With r²SCAN+rVV10, we obtain for InTeSe in #14 a hole DOS mass mdh of 1.6 m₀, a valence-band effective DOS at 300 K of 4.9e+19 per cm³ and an energy separation ΔE to the next valence band of 0.00 eV.
Calculations on La2GeN in Cmcm with DFT-r2SCAN yield a mean net atomic charge of La from Bader analysis of 1.46 e, a mean net atomic charge of Ge from Bader analysis of -1.10 e and a mean net atomic charge of N from Bader analysis of -1.83 e.
With r²SCAN+rVV10, we obtain for LaBiSb in Cmcm a Fermi-level density of states g(EF) in the presence of SOC of 0.43 per eV per atom.
With r²SCAN+rVV10, we obtain for CaLa3Bi4 in #221 an interband ε2 at 3 eV of 10 and an interband ε2 at 5 eV of 9.5.
Calculations on YPt6Zn in #123 with DFT-r2SCAN yield a mean net atomic charge of Y from Bader analysis of 1.79 e, a mean net atomic charge of Pt from Bader analysis of -0.43 e and a mean net atomic charge of Zn from Bader analysis of 0.78 e.
With DFT-r2SCAN, we obtain for Mg2Te3O8 in #15 an elastic stiffness C11 of 97.1 GPa, an elastic stiffness C12 of 22.1 GPa, an elastic stiffness C13 of 30.8 GPa, an elastic stiffness C22 of 110 GPa, an elastic stiffness C23 of 14.9 GPa and an elastic stiffness C33 of 110 GPa.
Calculations on La8S in #189 with DFT-r2SCAN yield a ΔEf of -0.46 eV/atom.
Calculations on CaCuIn in #189 with DFT-r2SCAN yield an average Bader volume per Ca atom of 14.5 Å³, an average Bader volume per Cu atom of 23.3 Å³ and an average Bader volume per In atom of 28.2 Å³.
Calculations on Nb14WSb in #65 with DFT-r2SCAN yield a spectral extent of optical hyperbolicity of 0.00 eV and a mean imaginary part of the interband dielectric function from 800 to 2500 nm of 58.
With DFT-r2SCAN, we obtain for La2O2Se in #194 a zz component of the La electric-field-gradient tensor in its principal axis system of -2.06 ×10²¹ V/m², an EFG asymmetry (La) of 0.00, a modulus of the lanthanum nuclear quadrupole coupling e²Qq/h of 10.3 MHz, a highest NQR transition frequency for La of 2.20 MHz, a zz component of the O electric-field-gradient tensor in its principal axis system of -1.24 ×10²¹ V/m² and an EFG asymmetry (O) of 0.00.
Calculations on K2Pt(H2O2)(CN)4 in #15 with DFT-r2SCAN yield an O 2p orbital occupancy per atom of 4.4, an O 2p-band center vs. VBM (occupied states) of -4.91 eV, a N 2p orbital occupancy per atom of 3.6, a N 2p-band center vs. VBM (occupied states) of -3.81 eV, a H 1s orbital occupancy per atom of 0.3 and a H 1s-band center vs. VBM (occupied states) of -7.85 eV.
Calculations on Tl2BaGeBr6 in #14 with r²SCAN+rVV10 yield a cell volume per atom of 34.1 Å³/atom.